Q: What does ωB97X-D3(BJ) give for gaseous Rh(allyl)(CO)2⁺ (doublet, cation of: (allyl)dicarbonylrhodium)?
A: The net Hirshfeld charge on the Rh atom is 0.48 e, the Hirshfeld partial charge on the allyl moiety is 0.24 e, the net charge on each carbonyl ligand from Hirshfeld population analysis is 0.14 e, the Hirshfeld spin on Rh is 0.99, the Hirshfeld spin population on the allyl ligand is 0.00 and the net spin population on each carbon monoxide ligand by Hirshfeld partitioning is 0.01.

Task: estimate the ωB97X-D3(BJ) result for gaseous Rh(C5Me5)(CO)2 (name: dicarbonyl(pentamethylcyclopentadienyl)rhodium).
Answer: net Hirshfeld charge on the Rh atom 0.21 e, Hirshfeld charge on the pentamethylcyclopentadienyl ligand -0.02 e and net charge on each carbonyl ligand from Hirshfeld population analysis -0.09 e